{"formula": "orthorhombic CN₄Si₂", "sg": "Aea2", "case": "Sc-for-Si substitution", "xc": "r2SCAN", "N_unpaired (q = 0)": 1, "N_unpaired (q = -1)": 0.0}